First-principles data

- 2H-AlN, +3% uniaxial deformation along [11-20], cell otherwise fixed: MEAM (force field) energy relative to the unstrained cell 8.452 meV/atom, uniaxial stress, positive in tension 8.093 GPa
- hexagonal LiO, (11-20) in-plane biaxial strain of +1.5%: PBEsol energy relative to the unstrained cell 1.388 meV/atom, mean in-plane stress, positive in tension 2.456 GPa
- MgO (space group No. 225), -3.6% biaxial strain in (111), no Poisson relaxation: rigid-ion Morse (force field) energy relative to the unstrained cell 34.73 meV/atom, mean in-plane stress, positive in tension -17.69 GPa
- alpha-Ti (space group No. 194), (0001) in-plane biaxial strain of -0.8%: GFN1-xTB (tight binding) energy relative to the unstrained cell 1.932 meV/atom, mean in-plane stress, positive in tension -2.235 GPa
- zinc-blende CdTe, +2% biaxial strain in (001), no Poisson relaxation: PBEsol energy relative to the unstrained cell 6.680 meV/atom, mean in-plane stress, positive in tension 1.607 GPa
- GaBP2 (space group No. 156), (0001) in-plane biaxial strain of +2.4%: PET-OMat-S (machine-learned potential) energy relative to the unstrained cell 12.05 meV/atom, mean in-plane stress, positive in tension 4.839 GPa
- antifluorite K2Te, (001) in-plane biaxial strain of +1%: PET-MAD-S 1.6 (machine-learned potential) energy relative to the unstrained cell 0.699 meV/atom, mean in-plane stress, positive in tension 0.258 GPa
- ordered Sc0.5In0.5N (space group No. 115), -1.2% [001] uniaxial strain: PBE energy relative to the unstrained cell 0.482 meV/atom, uniaxial stress, positive in tension -0.819 GPa
- Ca2PI (space group No. 166), -2.4% biaxial strain in (11-20), no Poisson relaxation: PET-OMat-S+D3(BJ) (machine-learned potential) energy relative to the unstrained cell 9.649 meV/atom, mean in-plane stress, positive in tension -2.409 GPa
- sphalerite ZnSe, -2.4% [001] uniaxial strain: Stillinger-Weber (force field) energy relative to the unstrained cell 2.492 meV/atom, uniaxial stress, positive in tension -1.446 GPa
- C (space group Fd-3m), -1.6% biaxial strain in the (001) plane: RPBE energy relative to the unstrained cell 11.61 meV/atom, mean in-plane stress, positive in tension -19.18 GPa
- stishovite (SiO2), +1% [100] uniaxial strain: BKS (force field) energy relative to the unstrained cell 1.220 meV/atom, uniaxial stress, positive in tension 5.138 GPa
- cubic Li2S, -1% [111] uniaxial strain: PBE energy relative to the unstrained cell 0.386 meV/atom, uniaxial stress, positive in tension -0.802 GPa
- α-Sn (space group No. 227), (111) in-plane biaxial strain of -1.2%: GFN1-xTB (tight binding) energy relative to the unstrained cell 2.969 meV/atom, mean in-plane stress, positive in tension -1.195 GPa
- ordered In0.5Al0.5N (space group No. 156), (0001) in-plane biaxial strain of -1.6%: SevenNet-l3i5 (machine-learned potential) energy relative to the unstrained cell 6.701 meV/atom, mean in-plane stress, positive in tension -5.138 GPa
- 3R-AgInO2, +4.5% biaxial strain in (0001), no Poisson relaxation: CHGNet 0.3.0 (machine-learned potential) energy relative to the unstrained cell 31.63 meV/atom, mean in-plane stress, positive in tension 6.517 GPa